First-principles data

| formula | space group | case | theory | calculated E_g [eV] |
|---|---|---|---|---|
| Cs2TiClBr5 | I4mm | (100) surface, 11.2 Å film | r2SCAN meta-GGA | 1.65 |
| Y₂SSeH₂ (112̄0) surface | P3̄m1 | 3.8 Å film | r2SCAN+rVV10 | 1.80 |
| Cs₆Ag₃AuI₂ | C2 | - | HSE06 hybrid DFT | 2.09 |
| Hf₃Si₂ | - | (101)-oriented slab, about 8 Å thick, with Ta for the outermost Hf | HSE06 hybrid DFT | 0.00 |
| RaAs₂O₆ (112̄0) surface | P3̄1m | 9.9 Å film | HISS+SOC | 5.82 |
| quaternary Heusler CrFeCoGe | - | - | OFR2 | 0.00 |
| WRh₃Al₂ | - | (101)-oriented slab, about 11 Å thick ({301} on the underlying tetragonal axes) | HSE06 hybrid DFT | 0.00 |
| Ca₂AlF₈ (100) surface | C2/m | 13.1 Å film | DFT-LDA | 0.00 |